DFT results

Within RPBE//r²SCAN+rVV10, the etch step *Hf + *OH + HF(g) → *Hf-F + H2O(g) (HF turning OH into H2O) on hydroxylated monoclinic HfO2 (-111) surface with 2.3 terminal OH/nm² and 2.3 bridging OH/nm² (1.31 nm² cell) (remark: not checked against measurements; a barrierless path may exist; a higher saddle may lie on the way; a lower path may exist; the saddle covers only a later part of the step; the saddle covers only part of the step) is found to have a reverse barrier height referenced to the adsorbed products of -0.01 eV.
One N2 molecule in standard-density a-SiO2 network prepared by the bond-switch technique (at one cell's bottleneck, in a ring of 7 Si and 7 O atoms, centred 2.38 Å from the nearest atom of the undisturbed glass, closest contact N to O 2.55 Å) was studied in rev-vdW-DF2 on r²SCAN+rVV10 geometries (remark: the same calculation in r2SCAN+rVV10 missed its lab check on average over such films; the glass is a bond-switching model), where its activation energy for permeation, from the gas phase to the top of the easiest path through the glass equals 0.67 eV and its percolation barrier for diffusion through the glass, measured from the deepest site equals 0.91 eV.
H at an interstitial site in amorphous In-Ga-Zn oxide (In:Ga:Zn = 10:1:1 at. ratio) (charge -1, as a hydroxyl whose O is bonded to Ga at 1.94 Å, In at 2.31 Å, In at 2.52 Å, with the next O 1.71 Å from H) was studied in r2SCAN (remark: a learned potential made the glass; this method's wavenumbers just missed their lab check), where its harmonic O-H stretching frequency equals 3172 cm⁻¹, its interatomic distance of the O–H bond equals 0.992 Å and its Bader net charge on hydrogen equals 0.61 e.
the gas-phase ion-pair formation e⁻ + n-C4H10 → nPr⁺ (rearranged) + CH3⁻ + e⁻ (parent molecule: butane) was studied in B2GP-PLYP-D3(BJ)//ωB97X-D3(BJ) (remark: not checked against measurements), where its reaction threshold energy from thermochemistry at 0 K equals 10.89 eV.
An ordered monolayer of the carboxylic acid C9H18O2 (R-COOH → RCOO* + H*, R = octyl, H* on a surface anion) on clean alpha-Al2O3 (0001) was studied in rev-vdW-DF2 (remark: not checked against measurements; a small difference, which magnifies errors), where its ΔE per added molecule (2.56 → 3.41 molecules/nm², ΔE < 0 favorable) equals -3.2 eV and its ΔE per added molecule (3.41 → 5.11 molecules/nm², ΔE < 0 favorable) equals -2.5 eV.
Within rev-vdW-DF2, the reaction 4 [Al(N(CH3)2)3]2(g) + TaI5(g) → Al3Ta(s) + 5 Al(N(CH3)2)2I(g) + 7 HN(CH3)2(g) + 7 CH3NCH2(g) (remark: this method missed its lab check, putting depositions too far uphill) is found to have an E_elec(products) − E_elec(reactants) of 16.39 eV, a Δ_rG at 200 °C, p_i = 1 bar for every gas of 3.55 eV, a Δ_rG at 300 °C, p_i = 1 bar for every gas of 1.07 eV and a Δ_rG at 400 °C, p_i = 1 bar for every gas of -1.39 eV.
Within ωB97X-D3(BJ), the product complex of the gas-phase protolysis RuCp2 + HCl → RuCpCl + CpH (singlet) is found to have a length of the Ru–C bond that is cleaved in the reaction of 2.13 Å, a bond order (Mayer) of the Ru–C bond broken on going from reactants to products of 2.40, a length of the H–Cl bond that is cleaved in the reaction of 2.45 Å, a bond order (Mayer) of the H–Cl bond broken on going from reactants to products of 0.00, a r(Ru–Cl) for the bond made in the reaction of 2.41 Å and a MBO of the Ru–Cl bond that forms in the reaction of 0.75.
Within r²SCAN+rVV10, the etch step (*Ge)2(*GeH)SiF + HF(g) → (*Ge)(*GeH)SiF2 + *GeH (HF breaking the Si-Ge back bond; Ge in place of three of the site's Si neighbours) on mono-H-terminated Si(100)-(2×1) (one H bonded to each dimer atom) (1.18 nm² cell) is found to have a ΔE_ZPE for the barrier measured from the adsorbed state of -0.12 eV, a change in zero-point energy from the separated reactants to the transition state of -0.05 eV, a zero-point energy contribution to the adsorption energy prior to reaction of 0.07 eV and a ZPE(product) − ZPE(separated reactants) of 0.01 eV.
Within r²SCAN + dilute-defect thermodynamics, the point defect V_Zr in Zr-Al compound Zr3Al (Pm-3m, #221) (remark: not checked against measurements) is found to have an E_f,eff (low T, stoichiometric composition) of 2.13 eV.
The point defect Na_B in hexagonal BN was studied in DD-RSH-CAM (remark: a charge may not be stable), where its max. stable charge state q equals 1 e and its lower end of the stable charge-state range equals -2 e.
the interface of fcc Ir(111) with overlying MnP-type NiSi(010) (listed from the bottom up, matched at 13:3 surface cells, strained by up to 2.6%, each crystal's close-packed rows turned from the last one's by 3°) was studied in LAK + Landauer transport (remark: the same calculation in r2SCAN missed its lab check on sharp joins of pure metals; an idealized interface), where its RA equals 1.36 fΩ m², its average probability that an electron coming from the lower Ir is reflected equals 78.7 %, its mean interface reflection probability for electrons from the upper NiSi equals 28.4 % and its Landauer conductance per unit area equals 0.3928 ×10¹⁵ S/m².
Within LAK on r²SCAN geometries, an O atom (bonded to 3 In; 3.08 Å from the defect) at an O vacancy (charge +2; the missing O was bonded to 3 In; nearest metals In at 2.1 Å, In at 2.2 Å, In at 2.3 Å, In at 3.2 Å and In at 3.3 Å) in amorphous In-Ga-Zn oxide (In:Ga:Zn = 3:1:1) (remark: such values missed their lab check; a learned potential made the glass) is found to have a C_Q(¹⁷O) of 5.77 MHz.
Within HSE06, the point defect N_O in rutile GeO2 (charge -1) is found to have a nearest-neighbor N–Ge distance (3 Ge atoms) of 1.82 Å and a N–Ge stretching force constant for the 3 nearest Ge neighbors of 17.1 eV/Å².
Within TASK on r²SCAN geometries, Zn-site-doped InGaZnO4 (R3m, Ge/(Ge + Zn) = 6.25 at.%, N_Ge = 7.7×10²⁰ cm⁻³) (crystal with Ga and Zn in separate layers, periodic array of neutral dopants, at the undoped r2SCAN lattice, no spin-orbit coupling) (remark: not checked against measurements) is found to have a height of the Fermi level above the conduction band bottom in the undoped crystal with the same free-electron density and a uniform neutralising background of 1.341 eV.
the Ca-Mg compound CaMg2 (P63/mmc, #194) (r2SCAN structure) was studied in HSE06 + Boltzmann transport with a constant mean free path (remark: not checked against measurements), where its orbital contribution to the transverse MR ratio (3-axis avg., B·λ = 100 T·nm) equals 6.5 %, its orbital contribution to the transverse MR ratio (3-axis avg., B·λ = 1000 T·nm) equals 120 %, its relative resistivity change from orbital motion in a longitudinal magnetic field, averaged over three axes at Bℓ = 100 T nm equals 2.6 % and its relative resistivity change from orbital motion in a longitudinal magnetic field, averaged over three axes at Bℓ = 1000 T nm equals 31 %.
The point defect Zr_i in monoclinic ZrO2 (in its lowest form at each charge) was studied in HSE06 (remark: not checked against measurements), where its relaxation volume of the defect with charge +3, electron chemical potential at the VBM equals 19.3 Å³ and its relaxation volume (charge state +3, electron reservoir at the CBM) equals 17.6 Å³.
Within ωB97M(2) with measured sublimation enthalpies and rev-vdW-DF2's formation energy of the solid, the reaction Ni(EtCp)2(g) + 4 SiH3Cl(g) → NiSi2(s) + 2 cyclo[C(CCH2)CHCHCHCH](g) + 2 SiCl2(g) + 9 H2(g) (remark: the same calculation in ωB97M-V missed its lab check) is found to have a reaction enthalpy ΔH at T = 298 K of 7.68 eV.
MoF4(OH)(g) dissociating to MoF4(g) and OH(g) was studied in B2GP-PLYP-D3(BJ)//ωB97X-D3(BJ) (remark: not checked against measurements), where its bond dissociation energy (BDE) at 0 K equals 3.39 eV.
Within PBEsol on r²SCAN+rVV10 geometries, the anatase polymorph of TiO2 with substitution of 2 Ti by La and 2 O by Cl in every 8 formula units (lowest arrangement found, stress-free, space group P-1, the ideal anatase cell's axes a ≤ b) (remark: not checked against measurements; the anatase cell is probably only metastable; the anatase cell is partly reconstructed) is found to have an average a-axis dynamical effective charge of lanthanum of 4.52 e, a mean Born charge of lanthanum in the b direction of 4.38 e, an average Born effective charge of La along the c axis of 4.75 e, an average a-axis dynamical effective charge of titanium of 5.13 e, a mean Born charge of titanium in the b direction of 4.52 e and an average Born effective charge of Ti along the c axis of 4.62 e.
Within r²SCAN+rVV10, polar orthorhombic (Pca21) HfO2 with Cr on 6.25% of the cation sites and compensating vacancies on 1.56% of the O sites (stress-free, one quasi-random Hf30Cr2O63 cell, single domain, axis 1 the long one and 3 along the polarization as counted from fluorite) (remark: not checked against measurements) is found to have a d33 of -2.7 pm/V, a d31 of -2.2 pm/V, a d32 of -1.4 pm/V, a d15 of -3.0 pm/V, a d24 of 5.6 pm/V and an effective d33,f of a film clamped by its substrate, along c of -3.81 pm/V.
a shorted metal/Al0.75Sc0.25N/metal structure ((0001)-oriented wurtzite film, Hf(0001) electrodes) (8 cation planes thick, ordered alloy with zigzag chains of the rarer cation, hcp Hf strained to fit the film, single domain, at the interface that the polarization points toward) was studied in r²SCAN+rVV10 (remark: not checked against measurements; an interface reacted), where its area-normalised count of contacts from film nitrogen to electrode hafnium equals 5.6 per nm², its minimum d(N–Hf) across the interface (film N, electrode Hf) equals 2.70 Å, its mean contact distance d(N_film–Hf_electrode) equals 2.82 Å, its area-normalised count of contacts from film aluminum to electrode hafnium equals 25.1 per nm², its minimum d(Al–Hf) across the interface (film Al, electrode Hf) equals 2.95 Å and its mean contact distance d(Al_film–Hf_electrode) equals 3.01 Å.
PH3 adsorbed on H-terminated Si0.5Ge0.5(100)-(2×1) (one H per dimer atom) (1.22 nm² cell, gas at 10 Pa) was studied in transition-state theory on HSE06-D3(BJ)//r²SCAN+rVV10 (remark: not checked against measurements; one random arrangement of the alloy), where its log10 of the equilibrium fractional coverage by the intact molecule at 250 °C, ignoring reactions equals -7.5.
the loss of one F atom from adsorbed CFC(O)O to the Ir(111) surface, leaving CC(O)O* and F* was studied in RPBE//rev-vdW-DF2, where its barrier height from the adsorbed reactant to the transition state equals 0.59 eV.
Within scalar-relativistic r²SCAN, a free pair of neutral manganese and tin atoms (lowest electronic state found, classical scattering by the repulsive part of the potential, Sn striking Mn at rest, by laboratory energy) (remark: not checked against measurements) is found to have a nuclear contribution to the stopping cross section at 316 eV of 617 eV Å², a nuclear contribution to the stopping cross section at 948 eV of 1130 eV Å², a nuclear contribution to the stopping cross section at 3161 eV of 1980 eV Å² and a nuclear contribution to the stopping cross section at 9482 eV of 3150 eV Å².
bulk GaAs (F-43m) in which 1.56% of the arsenic sites are occupied by tellurium (impurity density 3.4×10²⁰ cm⁻³) (periodic array of neutral dopants, at the undoped r2SCAN lattice, no spin-orbit coupling) was studied in r2SCAN (remark: the same calculation in HSE06 missed its lab check), where its calculated change in E_g on adding as many electrons to the undoped host in jellium equals -0.002 eV.
Within DD-PBE0 on r²SCAN geometries, lanthanum interstitial in methylated silica glass (SiCOH) with two methyls per three silicon atoms (charge +2, Fermi level at mid-gap, mean over cells' lowest sites) (remark: not checked against measurements; the glass is a bond-switching model) is found to have a solution energy relative to an isolated La atom of -4.34 eV.
wurtzite Al0.67Sc0.33N with Gd on 16.7% of the cation sites (stress-free, one quasi-random Al24Sc16Gd8N48 cell) was studied in r²SCAN+rVV10, where its calculated density equals 4.497 g/cc, its effective polar-mode frequency perpendicular to the c-axis equals 546 cm⁻¹ and its effective polar phonon frequency along c equals 424 cm⁻¹.
Within r2SCAN, interstitial H next to interstitial N in 4H-SiC (P63mc) (4H polytype, charge +1, Cs symmetry, atom: the defect's H, with 1 C as neighbours) is found to have a largest wavenumber from the one-atom partial Hessian (rest of the lattice frozen) of 2895 cm⁻¹, a single-atom vibrational frequency along the axis of intermediate stiffness with all other atoms frozen of 1473 cm⁻¹ and a lowest vibrational wavenumber from the single-atom partial Hessian (all other atoms frozen) of 1071 cm⁻¹.
the elementary step CH3CHCH2* → CH3CHCH* + H* at the Al/Rh-terminated (110) surface of RhAl was studied in harmonic transition-state theory on r²SCAN+rVV10//rev-vdW-DF2 (remark: the same calculation in rev-vdW-DF2 missed its lab check on barriers), where its log₁₀ of the forward rate constant k_f (s⁻¹) at 200 °C equals 7.9, its log₁₀ of the forward rate constant k_f (s⁻¹) at 300 °C equals 8.8, its log₁₀ of the forward rate constant k_f (s⁻¹) at 400 °C equals 9.4, its log10 of the reverse rate constant in s⁻¹ at 300 °C, per site at unit coverages equals 8.6 and its log10 of the reactive uptake coefficient per gas-surface collision at T = 300 °C equals 0.0.
Randomly placed Ni atoms on Al sites in NiAl (Pm-3m) (2.8 per 100 lattice sites, or 6% of the Al sites, atoms at rest, averaged over directions) was studied in PBEsol + Kubo-Greenwood (remark: not checked against measurements), where its residual resistivity ρ_0 equals 10.2 micro-ohm cm and its residual resistivity per unit defect concentration equals 3.6 μΩ cm per % of sites.
perovskite CaHfO3 ((001) film at +3% biaxial strain, space group P21/m, pseudocubic axes a ≤ b) was studied in r²SCAN+rVV10 (remark: this method missed its lab check; r2SCAN+rVV10 missed a lab check of how strain shifts anatase's soft mode), where its a-axis soft-mode frequency equals 101 cm⁻¹, its soft phonon frequency for polarization along b equals 69 cm⁻¹, its soft-mode frequency (E ∥ c) equals 163 cm⁻¹, its fractional soft-mode contribution to ε_ion along a equals 0.35, its relative weight of the soft mode in the phonon part of the permittivity (E ∥ b) equals 0.66 and its fraction of the c-axis ionic permittivity due to the soft mode equals 0.14.
Within LAK on r²SCAN geometries, an O atom (bonded to 2 In and 1 Zn; 3.47 Å from the defect) at an O vacancy (charge 0; the missing O was bonded to 3 In and 1 Ga; nearest metals In at 1.5 Å, Ga at 1.8 Å, In at 2.6 Å, In at 2.7 Å and Ga at 3.2 Å) in amorphous InGaZnO4 of low density (5.53 g/cm³) (remark: such values missed their lab check; a learned potential made the glass; includes a lasting rearrangement of the glass) is found to have a C_Q(¹⁷O) of 4.69 MHz.